DFT results

Al₃Ir (P6₃/mmc, no. 194), free-standing (0001) slab, 3.1 nm thick,, 24-atomic-layer slab, both surfaces Al-terminated and cut 1.32 Å above the next Al/Ir layer, T = 300 K, transport along [112̄0], projected onto atomic spheres; r²SCAN (remark: magnetic here, unlike the bulk, perhaps spuriously); share of the ballistic conductance (layer 1 from the top, Al) 3.4 %; share of the ballistic conductance (layer 2 from the top, Al/Ir) 15.0 %; share of the ballistic conductance (layer 3 from the top, Al) 1.3 %; share of the ballistic conductance (layer 4 from the top, Al) 0.8 %; share of the ballistic conductance (layer 5 from the top, Al/Ir) 8.0 %; share of the ballistic conductance (layer 6 from the top, Al) 0.7 %
PtAl (P2₁3, no. 198), free-standing (100) slab, 4.88 nm thick,, slab of 40 atomic layers ending in Al/Pt on each side, both truncated 0.92 Å above the next Al/Pt plane, 300 K, current flow along the in-plane <100> axis of higher conductance, resolved by atomic-sphere projection; r²SCAN; share of the ballistic conductance (layer 25 from the top, Al/Pt) 2.1 %; share of the ballistic conductance (layer 26 from the top, Al/Pt) 2.3 %; share of the ballistic conductance (layer 27 from the top, Al/Pt) 2.1 %; share of the ballistic conductance (layer 28 from the top, Al/Pt) 2.1 %; share of the ballistic conductance (layer 29 from the top, Al/Pt) 2.0 %; share of the ballistic conductance (layer 30 from the top, Al/Pt) 2.1 %
NbSi2 (P6222), free-standing 1.13 nm thick (10-11) film, 29 atomic layers, both faces Si-terminated and cut 0.67 Å above the next Si layer, 300 K, current along [1-210], by projection on atomic spheres; r²SCAN (remark: partly reconstructed from the ideal cut); share of the ballistic conductance (layer 13 from the top, Si) 0.8 %; share of the ballistic conductance (layer 14 from the top, Nb) 8.0 %; share of the ballistic conductance (layer 15 from the top, Nb) 6.9 %; share of the ballistic conductance (layer 16 from the top, Nb) 8.9 %; share of the ballistic conductance (layer 17 from the top, Si) 0.7 %; share of the ballistic conductance (layer 18 from the top, Si) 0.4 %
NiSi (Pnma, no. 62), free-standing (001) slab, 1.11 nm thick,, 16 atomic planes, both surfaces ending in Si 0.59 Å above the adjacent Ni plane as cut, ordered O overlayer adsorbed on the upper surface at 5.9 atoms nm⁻², current in the [010] direction at 300 K, from atomic-sphere projections; r²SCAN; share of the ballistic conductance (layer 6 from the top, Ni) 9.7 %; share of the ballistic conductance (layer 7 from the top, Ni) 9.0 %; share of the ballistic conductance (layer 8 from the top, Si) 2.4 %; share of the ballistic conductance (layer 9 from the top, Si) 2.6 %; share of the ballistic conductance (layer 10 from the top, Ni) 9.4 %; share of the ballistic conductance (layer 11 from the top, Ni) 10.5 %
Al₃Zr (I4/mmm, no. 139), free-standing (001) slab, 5.38 nm thick,, D0₂₃, 37 layers, double-sided Al termination with the cleavage plane 2.14 Å above the next Al/Zr layer, 300 K, conduction along [010], sphere-projected per atom; r²SCAN; share of the ballistic conductance (layer 13 from the top, Al) 1.3 %; share of the ballistic conductance (layer 14 from the top, Al) 0.7 %; share of the ballistic conductance (layer 15 from the top, Zr) 5.5 %; share of the ballistic conductance (layer 16 from the top, Al) 1.2 %; share of the ballistic conductance (layer 17 from the top, Zr) 5.7 %; share of the ballistic conductance (layer 18 from the top, Al) 0.7 %